Calculations on a shorted capacitor of tetragonal (P4mm) PbZr0.5Ti0.5O3 (001) between Ru(0001) electrodes (11 cation planes thick, ending in PbO, ordered alloy, hcp Ru strained to fit the film, single domain, at the interface that the polarization points away from) with r²SCAN+rVV10 (remark: not checked against measurements; an interface reacted) yield a number of contacts per unit area between film O and electrode Ru atoms of 14.7 per nm², a minimum distance between O in the film and Ru in the electrode of 2.02 angstrom, an average O–Ru contact length (O in the film, Ru in the electrode) of 2.13 angstrom, a number of contacts per unit area between film Pb and electrode Ru atoms of 16.8 per nm², a minimum distance between Pb in the film and Ru in the electrode of 2.81 angstrom and an average Pb–Ru contact length (Pb in the film, Ru in the electrode) of 3.15 angstrom.
Calculations on FE KNbO3 (tetragonal, P4mm, (001) orientation) between the Ru-terminated faces of two RuAl(001) electrodes shorted together (16 cation planes thick, ending in NbO2 below and KO above, CsCl-type RuAl strained to fit the film, abrupt single-domain model, polarized toward the top interface, at the interface that the polarization points away from) with r²SCAN+rVV10 (remark: not checked against measurements; the electrode is strained by up to 5.8%) yield a number of contacts per unit area between film O and electrode Ru atoms of 12.7 per nm², a minimum distance between O in the film and Ru in the electrode of 2.09 angstrom, an average O–Ru contact length (O in the film, Ru in the electrode) of 2.09 angstrom, a number of contacts per unit area between film Nb and electrode Ru atoms of 25.4 per nm², a minimum distance between Nb in the film and Ru in the electrode of 2.89 angstrom and an average Nb–Ru contact length (Nb in the film, Ru in the electrode) of 2.89 angstrom.
With r²SCAN+rVV10, we obtain for a shorted capacitor of polar (Pca21) Hf0.5Zr0.5O2 (001) between O-ended RuO2(100) electrodes (8 cation planes thick, ordered alloy, rutile RuO2 strained to fit the film, abrupt single-domain model, polarization counted from cubic fluorite, with 1/2 O added for each outermost cation at its top interface, polarized away from the top interface, at the interface that the polarization points toward) (remark: not checked against measurements; the film became distorted at an interface; the film reconstructed here) a number of contacts per unit area between film O and electrode Ru atoms of 7.6 per nm², a minimum distance between O in the film and Ru in the electrode of 1.84 angstrom, an average O–Ru contact length (O in the film, Ru in the electrode) of 2.00 angstrom, a number of contacts per unit area between film Hf and electrode O atoms of 5.0 per nm², a minimum distance between Hf in the film and O in the electrode of 2.03 angstrom and an average Hf–O contact length (Hf in the film, O in the electrode) of 2.11 angstrom.